DFT (r2SCAN) gives CeRuSiH (space group P4/nmm) a mean atoms-in-molecules (AIM) basin volume for Ce of 20.2 Å^3, a mean atoms-in-molecules (AIM) basin volume for Ru of 18.9 Å^3, a mean atoms-in-molecules (AIM) basin volume for Si of 17.0 Å^3 and a mean atoms-in-molecules (AIM) basin volume for H of 8.7 Å^3.
r²SCAN+U predicts that CoSO4 (cobalt(II) sulfate) (space group P3121, no. 152) has a mean atoms-in-molecules (AIM) basin volume for Co of 11.7 Å^3, a mean atoms-in-molecules (AIM) basin volume for S of 3.4 Å^3 and a mean atoms-in-molecules (AIM) basin volume for O of 16.0 Å^3.
r²SCAN+rVV10 gives C7H5Br2NS (space group P21/c, no. 14) a mean atoms-in-molecules (AIM) basin volume for C of 10.1 Å^3, a mean atoms-in-molecules (AIM) basin volume for H of 5.5 Å^3, a mean atoms-in-molecules (AIM) basin volume for N of 13.5 Å^3, a mean atoms-in-molecules (AIM) basin volume for S of 31.4 Å^3 and a mean atoms-in-molecules (AIM) basin volume for Br of 35.1 Å^3.
DFT (r2SCAN) predicts that NiCu2Au (space group Pmmm, no. 47) has a mean atoms-in-molecules (AIM) basin volume for Ni of 11.5 Å^3, a mean atoms-in-molecules (AIM) basin volume for Cu of 10.9 Å^3 and a mean atoms-in-molecules (AIM) basin volume for Au of 17.5 Å^3.
DFT (r2SCAN) gives Ca3Au7Si2 (space group P2/m, no. 10) a mean atoms-in-molecules (AIM) basin volume for Ca of 13.8 Å^3, a mean atoms-in-molecules (AIM) basin volume for Au of 26.6 Å^3 and a mean atoms-in-molecules (AIM) basin volume for Si of 13.1 Å^3.
r²SCAN+U gives V4O5F7 (space group P1, no. 1) a mean atoms-in-molecules (AIM) basin volume for V of 7.0 Å^3, a mean atoms-in-molecules (AIM) basin volume for O of 15.0 Å^3 and a mean atoms-in-molecules (AIM) basin volume for F of 13.6 Å^3.
r²SCAN+U gives PaPu6O12 (space group R-3, no. 148) a mean atoms-in-molecules (AIM) basin volume for Pa of 16.3 Å^3, a mean atoms-in-molecules (AIM) basin volume for Pu of 18.1 Å^3 and a mean atoms-in-molecules (AIM) basin volume for O of 14.1 Å^3.
DFT (r2SCAN) predicts that Y6Se2S3 (space group R-3m, no. 166) has a mean atoms-in-molecules (AIM) basin volume for Y of 19.4 Å^3, a mean atoms-in-molecules (AIM) basin volume for Se of 30.9 Å^3 and a mean atoms-in-molecules (AIM) basin volume for S of 27.0 Å^3.
DFT (r2SCAN) gives CaLaZn2 (space group Fm-3m) a mean atoms-in-molecules (AIM) basin volume for Ca of 15.1 Å^3, a mean atoms-in-molecules (AIM) basin volume for La of 26.2 Å^3 and a mean atoms-in-molecules (AIM) basin volume for Zn of 30.2 Å^3.
DFT (r2SCAN) gives In3CrS6 (space group R3, no. 146) a mean atoms-in-molecules (AIM) basin volume for In of 15.6 Å^3, a mean atoms-in-molecules (AIM) basin volume for Cr of 10.1 Å^3 and a mean atoms-in-molecules (AIM) basin volume for S of 25.3 Å^3.
DFT (r2SCAN) gives RhIrAl2 (space group P4/mmm, no. 123) a mean atoms-in-molecules (AIM) basin volume for Rh of 20.4 Å^3, a mean atoms-in-molecules (AIM) basin volume for Ir of 23.9 Å^3 and a mean atoms-in-molecules (AIM) basin volume for Al of 4.5 Å^3.
DFT (r2SCAN) predicts that Zr2Pd3Au (space group P4mm, no. 99) has a mean atoms-in-molecules (AIM) basin volume for Zr of 13.1 Å^3, a mean atoms-in-molecules (AIM) basin volume for Pd of 19.3 Å^3 and a mean atoms-in-molecules (AIM) basin volume for Au of 21.4 Å^3.
DFT (r2SCAN) gives Cr5Ta3N4 (space group P4mm, no. 99) a mean atoms-in-molecules (AIM) basin volume for Cr of 11.3 Å^3, a mean atoms-in-molecules (AIM) basin volume for Ta of 11.7 Å^3 and a mean atoms-in-molecules (AIM) basin volume for N of 9.9 Å^3.
r²SCAN+rVV10 gives AgBi2SbS5 (space group Cmc21, no. 36) a mean atoms-in-molecules (AIM) basin volume for Ag of 20.8 Å^3, a mean atoms-in-molecules (AIM) basin volume for Bi of 23.8 Å^3, a mean atoms-in-molecules (AIM) basin volume for Sb of 20.9 Å^3 and a mean atoms-in-molecules (AIM) basin volume for S of 26.2 Å^3.
r²SCAN+rVV10 predicts that K2Sn2S3 (space group I213, no. 199) has a mean atoms-in-molecules (AIM) basin volume for K of 21.5 Å^3, a mean atoms-in-molecules (AIM) basin volume for Sn of 34.9 Å^3 and a mean atoms-in-molecules (AIM) basin volume for S of 35.4 Å^3.
r²SCAN+U gives Sr2YCu2MnO7 (space group Ima2, no. 46) a mean atoms-in-molecules (AIM) basin volume for Sr of 16.4 Å^3, a mean atoms-in-molecules (AIM) basin volume for Y of 11.8 Å^3, a mean atoms-in-molecules (AIM) basin volume for Cu of 9.5 Å^3, a mean atoms-in-molecules (AIM) basin volume for Mn of 11.1 Å^3 and a mean atoms-in-molecules (AIM) basin volume for O of 13.5 Å^3.
r²SCAN+U predicts that AgCuF3 (space group P63/mmc, no. 194) has a mean atoms-in-molecules (AIM) basin volume for Ag of 18.7 Å^3, a mean atoms-in-molecules (AIM) basin volume for Cu of 10.8 Å^3 and a mean atoms-in-molecules (AIM) basin volume for F of 13.5 Å^3.
DFT (r2SCAN) gives Ca2Au (space group Pnma, no. 62) a mean atoms-in-molecules (AIM) basin volume for Ca of 16.9 Å^3 and a mean atoms-in-molecules (AIM) basin volume for Au of 52.2 Å^3.
DFT (r2SCAN) predicts that BaCmF5 (space group C2/c, no. 15) has a mean atoms-in-molecules (AIM) basin volume for Ba of 23.4 Å^3, an average Bader volume of Cm of 16.3 Å^3 and a mean atoms-in-molecules (AIM) basin volume for F of 14.3 Å^3.
DFT (r2SCAN) gives ordered Mg0.5Zn0.5 (space group Cmcm, no. 63) a mean atoms-in-molecules (AIM) basin volume for Mg of 7.1 Å^3 and a mean atoms-in-molecules (AIM) basin volume for Zn of 28.4 Å^3.
DFT (r2SCAN) gives V3NiAl (space group P21/m, no. 11) a mean atoms-in-molecules (AIM) basin volume for V of 12.6 Å^3, a mean atoms-in-molecules (AIM) basin volume for Ni of 16.8 Å^3 and a mean atoms-in-molecules (AIM) basin volume for Al of 10.4 Å^3.
r²SCAN+rVV10 gives K5AmTaP4 (space group Cc) a mean atoms-in-molecules (AIM) basin volume for K of 22.8 Å^3, a mean atoms-in-molecules (AIM) basin volume for Am of 26.7 Å^3, a mean atoms-in-molecules (AIM) basin volume for Ta of 16.4 Å^3 and a mean atoms-in-molecules (AIM) basin volume for P of 40.8 Å^3.
r²SCAN+rVV10 gives C11H11N3O (space group P-1) a mean atoms-in-molecules (AIM) basin volume for C of 10.3 Å^3, a mean atoms-in-molecules (AIM) basin volume for H of 5.6 Å^3, a mean atoms-in-molecules (AIM) basin volume for O of 17.8 Å^3 and a mean atoms-in-molecules (AIM) basin volume for N of 13.4 Å^3.
DFT (r2SCAN) predicts that AgCu3Se3 (space group R-3, no. 148) has a mean atoms-in-molecules (AIM) basin volume for Ag of 18.7 Å^3, a mean atoms-in-molecules (AIM) basin volume for Cu of 13.0 Å^3 and a mean atoms-in-molecules (AIM) basin volume for Se of 25.2 Å^3.